DFT results

stannite Cu₂HgSiTe₄, antimony replacing mercury (Sb_Hg), 1 in 4 / LDA+U (remark: doubtful) / cell spin magnetic moment: 0.003 μ_B / highest spin magnetic moment among all atomic sites: 0.000 μ_B
double perovskite Sr₂CaTeO₆, nitrogen replacing oxygen (N_O) (site 3 of 3), 4.17% N / GGA-PBEsol / cell spin magnetic moment: 1 μ_B / highest spin magnetic moment among all atomic sites: 0.510 μ_B
SD-Li₂PNO₂, neutral nitrogen-site vacancy (V_N), 48-atom cell / PBE+D3 / cell spin magnetic moment: 1 μ_B / highest spin magnetic moment among all atomic sites: 0.286 μ_B
CuPt-ordered In₂PAs (#160), neutral native phosphorus interstitial (Pᵢ), 28-atom cell / GGA-PBEsol / cell spin magnetic moment: 0.926 μ_B / highest spin magnetic moment among all atomic sites: 0.138 μ_B
rhombohedral CsCrS₂ (#166), antimony replacing sulfur (Sb_S), 1 in 14 / GGA-PBEsol (remark: doubtful: the moment doesn't fit the electron count, so bands are partly filled on this k-mesh) / cell spin magnetic moment: 20.15 μ_B / highest spin magnetic moment among all atomic sites: 2.727 μ_B
3R-MoSe2 (R3m), neutral Mo vacancy, 36-atom cell / r2SCAN+rVV10 (remark: doubtful: the moment doesn't fit the electron count, so bands are partly filled on this k-mesh) / cell spin magnetic moment: 2.815 μ_B / highest spin magnetic moment among all atomic sites: 0.251 μ_B
MnS (I-4m2), neutral S interstitial, 32-atom cell / LDA / cell spin magnetic moment: 0.000 μ_B / highest spin magnetic moment among all atomic sites: 4.457 μ_B
tetragonal HfZr₃O₈ (#121), yttrium replacing zirconium (Y_Zr) (site 1 of 2), 1 in 6 / GGA-PBEsol / cell spin magnetic moment: 0.915 μ_B / highest spin magnetic moment among all atomic sites: 0.097 μ_B
trigonal Hf₂ZrSe₆ (#164), bismuth replacing zirconium (Bi_Zr), 1 in 4 / PBE+D3(BJ) (remark: doubtful) / cell spin magnetic moment: 0.475 μ_B / highest spin magnetic moment among all atomic sites: 0.029 μ_B
Ba2S3 (I41md), Y substituting for Ba (5-fold site), 25% Y / WC (remark: doubtful) / cell spin magnetic moment: 0.500 μ_B / highest spin magnetic moment among all atomic sites: 0.132 μ_B
monoclinic Ge₂SiN₄ (#6), oxygen replacing nitrogen (O_N) (site 1 of 8), 1 in 16 / PBE+D3(BJ) / cell spin magnetic moment: 0.958 μ_B / highest spin magnetic moment among all atomic sites: 0.735 μ_B
trigonal Ga₅InN₆ (#156), lead replacing gallium (Pb_Ga) (site 1 of 5), 1 in 15 / r²SCAN (remark: doubtful: the moment doesn't fit the electron count, so bands are partly filled on this k-mesh) / cell spin magnetic moment: 0.875 μ_B / highest spin magnetic moment among all atomic sites: 0.161 μ_B
trigonal Sn₃S₄Se₂ (#164), phosphorus replacing selenium (P_Se), 1 in 8 / LDA (remark: doubtful: the moment doesn't fit the electron count, so bands are partly filled on this k-mesh) / cell spin magnetic moment: 0.778 μ_B / highest spin magnetic moment among all atomic sites: 0.294 μ_B
rhombohedral magnesium germanium nitride (MgGeN₂) (#166), neutral magnesium-site vacancy (V_Mg), 28-atom cell / revPBE (remark: doubtful: the moment doesn't fit the electron count, so bands are partly filled on this k-mesh) / cell spin magnetic moment: 1.6 μ_B / highest spin magnetic moment among all atomic sites: 0.132 μ_B
tetragonal SrAu₂O₄ (#88), neutral gold-site vacancy (V_Au), 28-atom cell / PBE+D3(BJ) / cell spin magnetic moment: 3 μ_B / highest spin magnetic moment among all atomic sites: 0.522 μ_B
monoclinic Na₂LiN₃O₆ (#8), neutral nitrogen-site vacancy (V_N) (2-fold site), 24-atom cell / GGA-PBEsol / cell spin magnetic moment: 1 μ_B / highest spin magnetic moment among all atomic sites: 0.415 μ_B